Simulation summary

Compound; System; Theory; Remark; Result
amorphous HfO2 with 6.7 OH per nm²; "reaction Hf(NMe2)4 → HfC8H24N4(H)* (in which the surface's O-H bond parts, with what it took from the surface in brackets; Hf(NMe2)4 = tetrakis(dimethylamido)hafnium) at a full inhibitor layer of 3-hexyne (bound by hexyne + H* → C6H11*; 2.5 per nm²), 1.19 nm² cell, gas at 10 Pa"; transition-state theory on HSE06-D3(BJ)//r2SCAN+rVV10; "not checked against measurements; a product has no bond to the surface, and might desorb; one patch of a glass that a learned potential made; the product can fall back, so it assumes a further step that takes 1 s; with estimated vibrations"; "log10 of the site-normalised net rate (s⁻¹) at 150 °C, parallel reactions not considered -19.6; log10 of the site-normalised net rate (s⁻¹) at 250 °C, parallel reactions not considered -19.8; log10 of the site-normalised net rate (s⁻¹) at 350 °C, parallel reactions not considered -20.0"
dissociation of adsorbed SiClI into adsorbed SiCl and an adsorbed I atom on Si-terminated MnP-type RhSi(011) (axes b < a < c); -; optB88-vdW//rev-vdW-DF2; not checked against measurements; ΔE_r (each adsorbed species calculated separately) 0.05 eV